Calculated properties

| Formula | System | Theory | Remark | Result |
|---|---|---|---|---|
| amorphous Si3N4 with 4.3 NH2 and 4.3 NH per nm² | etch step (*N)3SiF + HF(g) + HF(g) → (*N)2SiF2 + *NH + HF(g) (HF breaking the Si-N back bond, with a second HF as the proton's relay), at the Si that starts bonded to F at 1.60, N at 1.73, N at 1.76 and N at 1.78 Å, whose 1.78 Å bond breaks, 1.16 nm² cell | rev-vdW-DF2//r²SCAN+rVV10 | not checked against measurements; a proton is already shared or passed in the adsorbed state; one patch of a glass that a learned potential made; one site of one small amorphous model; the surface is metastable, as it has a lower form | energy of co-adsorption of both molecules prior to reaction (exothermic negative) -1.56 eV |
| slab of Ge(110) whose top-layer atoms are each capped with one H | etch step (*Ge)(*GeH)GeF2 + HF(g) + HF(g) → (*Ge)GeF3 + *GeH2 + HF(g) (HF breaking the Ge-Ge chain bond, with a second HF as the proton's relay; once the site has reacted with 1 HF), computational cell spanning 1.36 nm² in the surface plane | HSE06-D3(BJ)//r²SCAN+rVV10 | not checked against measurements | energy of co-adsorption of both molecules prior to reaction (exothermic negative) -0.77 eV; reaction energy from separated reactants to separated products 0.42 eV; reaction energy ΔE at the most favourable site found (isolated reactants to isolated products) 0.19 eV; reaction energy ΔE_r (free reactants to adsorbed products, desorption excluded) 0.04 eV |
| amorphous SiO2 surface with 4.1 fluorine atoms per square nanometer | etch step (*O)SiF3 + HF(g) + HF(g) → *OH + HF(g) + SiF4(g) (HF breaking the last Si-O back bond, with a second HF as the proton's relay; once the site has reacted with 2 HF), reaction site: Si, initial bonds to F: 1.56, 1.57 and 1.57 Å, to O: 1.60 Å, bond broken: 1.60 Å, cell area: 1.45 nm² | HSE06-D3(BJ)//r²SCAN+rVV10 with a CCSD(T) cluster correction | not checked against measurements; one patch of a glass that a learned potential made; one site of one small amorphous model; the surface is metastable, as it has a lower form | energy of co-adsorption of both molecules prior to reaction (exothermic negative) -0.89 eV; reaction energy from separated reactants to separated products 0.02 eV; reaction energy ΔE_r (free reactants to adsorbed products, desorption excluded) -0.46 eV; total desorption energy of the two gaseous products 0.48 eV |
| Si(110), with one H on each top Si atom | etch step (*Si)(*SiH)2Si(OH) + H2O(g) + NH3(g) → (*SiH)2Si(OH)2 + *SiH + NH3(g) (H2O breaking the Si-Si back bond, with NH3 as the proton's relay), 1.25 nm² cell | rev-vdW-DF2//r²SCAN+rVV10 | not checked against measurements | energy of co-adsorption of both molecules prior to reaction (exothermic negative) -0.89 eV; reaction energy from separated reactants to separated products -0.44 eV; reaction energy ΔE_r (free reactants to adsorbed products, desorption excluded) -0.62 eV; desorption energy of the gas-phase product 0.17 eV |